First-principles data

formula & space group & system & method & D(E) averaged from about 0.4 eV below to about 0.4 eV above E_F [states/eV per atom] \\
\hline
hexagonal WCo & P63/mmc & - & DFT (PBEsol) & 0.924 \\
tetragonal W2B & I4/mcm & - & M11-L & 0.427 \\
L21 VNi2Al & - & Zn on the Al site (Zn_Al), substitution level 1/8 & GAM & 1.150 \\
triclinic Hf2TiPd2Ni2Sb4 & P1 & - & r²SCAN-L & 0.391 \\
Ir2AuTe4 & Fd-3m & P substituting for Te, 1 in 32 & HSE06 hybrid DFT & 0.311 \\
hexagonal NbB2 & - & Al on the B site (Al_B), 6.25% Al doping & BEEF-vdW & 0.337 \\
triclinic Hf4NO & P-1 & - & DFT (PBEsol) & 0.470 \\
tetragonal Ba2Ga3Al4Ge & P-4m2 & neutral vacant Ga site (Va_Ga) (4-fold site), 40-site supercell & r2SCAN meta-GGA & 0.268 \\
orthorhombic La6In2GaGe & F222 & - & LAK & 0.720 \\
triclinic SrPt5Sb & P-1 & neutral Pt antisite on the Sb site (Pt_Sb), 42-site supercell & DFT (PBEsol) & 0.735 \\
trigonal CoGa2Al6 & P31m & neutral vacant Ga site (Va_Ga), 54-site supercell & r2SCAN meta-GGA & 0.326 \\
tetragonal WRh2Al & P4/mmm & neutral Rh antisite on the Al site (Rh_Al), 32-site supercell & DFT (PBEsol) & 0.504 \\
triclinic PtGe2 & P-1 & - & HSE06 hybrid DFT & 0.344 \\
Ba2IrPt3Ge4 & P-4m2 & - & DFT (PBEsol) & 0.557 \\
trigonal ordered Sn0.125Ge0.625Si0.25 & P3m1 & - & PBEsol+SOC & 0.130 \\
fluorite-type CoSi2 & Fm-3m & Ir on the Co site (Ir_Co), substitution level 1/8 & DFT-LDA & 0.358 \\